Computed values

| Formula | Symmetry | Functional | Remark | net magnetization [μB per atom] | experiment |
|---|---|---|---|---|---|
| Cs2TlCuF6 | Fm-3m, #225 | DFT (r2SCAN) | - | 0.00 | - |
| Ni2Mn5O12 | C2/m | DFT (PBE) | - | 0.26 | - |
| Rb5Pb6O9 | C2/m, #12 | DFT (r2SCAN) | - | 0.00 | - |
| RbAu(SO4)2 | P-1 | hybrid DFT (HSE06) | - | 0.00 | - |
| 1T-HfS2 | P-3m1 | r2SCAN+rVV10 | - | 0.00 | - |
| KFe4Bi12 | Im-3 | DFT (r2SCAN) | - | 0.58 | - |
| YRh2PtGa2 | Cmmm, #65 | DFT (r2SCAN) | - | 0.00 | - |
| YbAu2Si2 | I4/mmm, #139 | DFT (r2SCAN) | - | 0.00 | - |
| LiAg | P-6m2, #187 | DFT (r2SCAN) | - | 0.00 | - |
| NaLi2MgAlS4 | P2_1, #4 | r2SCANh | - | 0.00 | - |
| Th2Pd2Sn | Immm, #71 | DFT (r2SCAN) | - | 0.00 | - |
| GdMoC2 | P6_3/mmc, #194 | DFT (r2SCAN) | - | 1.76 | - |
| CaPdSn2 | Cmcm, #63 | DFT (PBE) | - | 0.00 | - |
| Ni6PdPt | P4/mmm, #123 | DFT (PBE) | - | 0.62 | - |
| LiFeSi2O6 | P3_2, #145 | r2SCAN+U | - | 0.00 | - |
| KPb3(B3O6)(SO4)2 | P3, #143 | r2SCAN+rVV10 | - | 0.00 | - |
| L12 FePd3 | - | DFT (PBE) | - | 1.08 | saturation moment per atom 1 μB (Cu3Au type, approximate value) |
| PbSnS2 | P4/mmm, #123 | DFT (PBE) | - | 0.00 | - |
| Ba4CaCdBi4 | I222, #23 | DFT (PBEsol) | - | 0.00 | - |
| Tl2Cu3Pd2PtO8 | C2/c, #15 | r2SCAN+rVV10 | - | 0.00 | - |
| KWSbO6 | P4/nmm, #129 | DFT (r2SCAN) | - | 0.00 | - |
| Cs3SrTlSn3 | Cc, #9 | DFT (r2SCAN) | - | 0.00 | - |
| Cr2TaO6 | P2_1, #4 | r2SCAN+U | - | 0.56 | - |
| NaMnPt2O6 | Cmmm, #65 | DFT (r2SCAN) | the magnetic order is undecided | 0.40 | - |
| Li6Zr2O7 | C2/c, #15 | DFT (r2SCAN) | - | 0.00 | - |
| SbBr2Cl | Pnma, #62 | r2SCAN+rVV10 | - | 0.00 | - |
| 4H-SrMnO3 | - | r2SCAN+U+rVV10 | - | 0.00 | - |
| Cr(OH)F2·H2O | Cmc21 | r2SCAN+U+rVV10 | - | 0.00 | - |
| Sr2PoBr2 | P-3m1, #164 | r2SCAN+rVV10 | - | 0.00 | - |
| KNbBr6 | I-4, #82 | r2SCAN+rVV10 | - | 0.00 | - |
| Sr4Fe2O7 | C2/m, #12 | r2SCAN+U | - | 0.00 | - |
| FeTi2VO7 | P-1, #2 | r2SCAN+U | the magnetic order is undecided | 0.00 | - |